aqueous-phase [Sn(C$_6$H$_4$O$_2$)(OH)$_2$(H$_2$O)$_2$], octahedral, singlet, ligand bound by 2 phenolic O; ligand, in any protonation state: catecholate | B3LYP-D4/C-PCM with no outer waters | shortest bond length from Sn to the ligand's phenolic O 2.064 Å | longest bond length from Sn to the ligand's phenolic O 2.069 Å | d(Sn–OH) 2.011 Å | Sn–OH2 bond length 2.258 Å